Simulation summary

Task: estimate the r2SCAN+rVV10//rev-vdW-DF2 result for the reaction Pt(CH3)3Cp(g) + 23 H2O2(g) → Pt(s) + 8 CO2(g) + 30 H2O(g) (remark: this method missed its lab check, putting depositions too far uphill).
Answer: ΔE<sub>elec</sub> of reaction -75.17 eV, thermodynamic driving force as ΔG of reaction at 200 °C, each gas at 1 bar -84.37 eV, thermodynamic driving force as ΔG of reaction at 300 °C, each gas at 1 bar -86.20 eV and thermodynamic driving force as ΔG of reaction at 400 °C, each gas at 1 bar -87.98 eV